Computed values

[r2SCAN with semicore states] amorphous In-Ga oxide (In:Ga = 1:1), O atom (bonded to 1 In and 3 Ga at 1.93 to 2.25 Å), defect-free, quenched sample 6 (remark: such values missed their lab check; a learned potential made the glass): quadrupole coupling C_Q of ¹⁷O = -2.98 MHz
[LAK on r2SCAN geometries] non-crystalline In–Ga–Zn oxide with [In]:[Ga]:[Zn] = 1:1:2, O atom (bonded to 2 In and 2 Zn; 3.70 Å from the defect) at an O vacancy (charge +2; the missing O was bonded to 2 In and 2 Zn; nearest metals Zn at 2.3 Å, In at 2.3 Å, In at 2.3 Å, Zn at 2.8 Å and Zn at 3.2 Å) (remark: such values missed their lab check; a learned potential made the glass): quadrupole coupling C_Q of ¹⁷O = 2.81 MHz